DFT results

Formula & Space group & Case & Method & Remark & Result \\
\hline
MnP-type NiSi & Pnma & (001) surface, 5.5 Å film & r²SCAN & - & surface energy 2.03 J/m² \\
erbium(10-10) slab & #194 & 6.1 Å thick layer & GGA-PBEsol & - & mean distance to the nearest neighbour 3.424 Å; distance between the film's outermost nuclei 4.167 Å; shortest distance between two atoms 3.379 Å \\
Ga1 Sc2 Zn1 & #123 & lead replacing gallium ($\mathrm{Pb_{Ga}}$), site fraction 1/8 & GGA-PBEsol & - & substitution energy 0.72 eV \\
Fr1 Li1 Mg1 Te2(100) slab & #119 & 13.9 Å thick layer & BEEF-vdW & doubtful: it includes the strain energy of another functional's geometry & surface energy 0.43 J/m² \\
Ag2 In2 S5 Zn1 & #8 & - & optPBE-vdW & - & calculated smallest direct gap 0.233 eV \\
Ag1 Cu2 Ga2 & #127 & platinum replacing copper ($\mathrm{Pt_{Cu}}$), site fraction 1/12 & BEEF-vdW & doubtful: it includes the strain energy of another functional's geometry & substitution energy -1.14 eV \\
ZrPtPdIn & F-43m & (110) surface, 9.3 Å film & r²SCAN & - & calculated band gap 0.00 eV \\
Zr2NiAl8 & P4/mmm & neutral Al vacancy (site 3 of 3), 44-atom cell, from the pure elements & TM & doubtful: it includes the strain energy of another functional's geometry & formation energy 1.68 eV \\
Co1 Ta2 & #140 & germanium replacing tantalum ($\mathrm{Ge_{Ta}}$), site fraction 1/16 & r²SCAN & - & substitution energy 0.57 eV \\
Co4 Hf2 Sc1 Si4 & #12 & - & GGA-PBEsol & - & density of states within about 0.4 eV of the Fermi level 0.635 states/eV per atom \\
Hf2 Pt1 V3 & #166 & neutral platinum-on-vanadium antisite ($\mathrm{Pt_{V}}$), 24-atom supercell, referenced to the pure elements & rev-vdW-DF2 & doubtful: it includes the strain energy of another functional's geometry & formation energy -1.37 eV \\
Hf4 Nb1 S10 & #12 & - & HSE06+D3(BJ) & - & calculated band gap 0.00 eV \\
Ag1 Br4 Hg1 Li1 & #82 & - & GGA-PBEsol & - & static dielectric constant 8.4 \\
Al1 Au1 Ti1 & - & slab cut parallel to the (11-20) plane, ≈11 Å thick, Al → Ga substitution at the outermost Al sites & GGA-PBEsol & - & work function 4.66 eV \\
Ge1 Hf1 Pt1(10-10) slab & #189 & 11.6 Å thick layer & r2SCAN+SOC & - & density of states within about 0.2 eV of the Fermi level 0.605 states/eV per atom \\
ordered W$_{0.25}$Mo$_{0.75}$SeTe & #8 & freestanding sheet, 1-layer slab & r2SCAN+D3(BJ) & doubtful & electron affinity 4.28 eV \\